{"formula": "AlTa4Ge", "sg": "#124", "xc": "DFT-LDA", "density of states within about 0.4 eV of the Fermi level [states/eV per atom]": 0.622}
{"formula": "YSi2", "sg": "P6/mmm", "case": "Mg substituting for Y, 1 in 8", "xc": "DFT (PBEsol)", "density of states within about 0.4 eV of the Fermi level [states/eV per atom]": 0.494}
{"formula": "Y3ZnN", "sg": "Cmcm", "case": "(100) surface, 3.5 Å film", "xc": "r2SCAN meta-GGA", "density of states within about 0.4 eV of the Fermi level [states/eV per atom]": 0.779}
{"formula": "Cr3C2", "sg": "Cmcm", "xc": "TM", "density of states within about 0.4 eV of the Fermi level [states/eV per atom]": 0.789}
{"formula": "TiZr6C7", "sg": "#12", "case": "point defect Sc_{Zr} (site 1 of 3), 1 in 18", "xc": "N12", "density of states within about 0.4 eV of the Fermi level [states/eV per atom]": 0.187}
{"formula": "Zn12Ag3Ti", "sg": "#123", "case": "neutral point defect Ti_{Zn} (site 5 of 5), 32-atom cell", "xc": "r2SCAN meta-GGA", "density of states within about 0.4 eV of the Fermi level [states/eV per atom]": 0.373}
{"formula": "Ti5Si3", "sg": "P63/mcm", "xc": "r2SCAN+SOC", "density of states within about 0.4 eV of the Fermi level [states/eV per atom]": 0.637}
{"formula": "Pd6YCa", "sg": "#187", "case": "neutral point defect Y_{i}, 24-atom cell", "xc": "r2SCAN meta-GGA", "density of states within about 0.4 eV of the Fermi level [states/eV per atom]": 0.332}
{"formula": "NbHf3C4", "sg": "#65", "xc": "MS0", "density of states within about 0.4 eV of the Fermi level [states/eV per atom]": 0.214}
{"formula": "Sn2Si6C5Ge3", "sg": "Pm", "xc": "mBEEF", "density of states within about 0.4 eV of the Fermi level [states/eV per atom]": 0.149}
{"formula": "ordered Hf0.25Ti0.75Si", "sg": "#26", "xc": "r2SCAN+SOC", "density of states within about 0.4 eV of the Fermi level [states/eV per atom]": 0.351}
{"formula": "Cu3Ti3O", "sg": "#227", "case": "point defect Ge_{Cu} (12-fold site), 1 in 12", "xc": "HSE06 hybrid DFT", "remark": "doubtful: the average over energy may be far from the value at the Fermi level itself, and can even change the other way", "density of states within about 0.4 eV of the Fermi level [states/eV per atom]": 0.600}
{"formula": "CuSn2SeS3", "sg": "R-3m", "case": "neutral S vacancy, 28-atom cell", "xc": "r2SCAN meta-GGA", "density of states within about 0.4 eV of the Fermi level [states/eV per atom]": 0.253}
{"formula": "NiSrSi2", "sg": "#160", "case": "neutral point defect V_{Sr}, 32-atom cell", "xc": "DFT (PBEsol)", "density of states within about 0.4 eV of the Fermi level [states/eV per atom]": 0.323}
{"formula": "Ti6C2O", "sg": "P42/mnm", "xc": "DFT (PBEsol)", "density of states within about 0.4 eV of the Fermi level [states/eV per atom]": 0.573}
{"formula": "Ti4ZnAl11", "sg": "P4mm", "xc": "optB86b-vdW", "density of states within about 0.4 eV of the Fermi level [states/eV per atom]": 0.370}
{"formula": "CoCrGe", "sg": "#194", "xc": "TM", "density of states within about 0.4 eV of the Fermi level [states/eV per atom]": 0.759, "spin polarisation near the Fermi level [%]": 1.83, "largest spin moment on one atom [μB]": 2.451}
{"formula": "NiCoZr2Sb2", "sg": "#43", "xc": "v2-sregTM", "density of states within about 0.4 eV of the Fermi level [states/eV per atom]": 0.472}
{"formula": "PtRhMo3W3", "sg": "#115", "xc": "r2SCAN meta-GGA", "density of states within about 0.4 eV of the Fermi level [states/eV per atom]": 0.881}
{"formula": "GaRh5Mg2B2", "sg": "#127", "case": "point defect Sn_{Ga}, 1 in 4", "xc": "r2SCAN+SOC", "density of states within about 0.4 eV of the Fermi level [states/eV per atom]": 0.252}
{"formula": "Fe3Ge", "sg": "#221", "case": "point defect Ag_{Ge}, 25% Ag", "xc": "DFT-LDA", "density of states within about 0.4 eV of the Fermi level [states/eV per atom]": 0.670, "spin polarisation near the Fermi level [%]": -43.38, "net spin moment of the cell [μB]": 27.56, "largest spin moment on one atom [μB]": 2.343}
{"formula": "Ti5Mo3Al4N4", "sg": "P3m1", "xc": "DFT (PBEsol)", "density of states within about 0.4 eV of the Fermi level [states/eV per atom]": 0.538}
{"formula": "ZrCo2Si2", "sg": "#139", "xc": "rev-vdW-DF2", "density of states within about 0.4 eV of the Fermi level [states/eV per atom]": 0.565}
{"formula": "Ni3Mo", "sg": "#194", "case": "point defect W_{Mo}, 1 in 6", "xc": "DFT (PBEsol)", "density of states within about 0.4 eV of the Fermi level [states/eV per atom]": 1.047}